Formula & Space group & System & Theory & Valence band maximum below the vacuum level [eV] & measured \\
\hline
zinc-blende AlAs & F-43m & (110) surface & DFT (PBEsol) & 5.37 & AlAs (F-43m): ionisation energy = 6 eV \\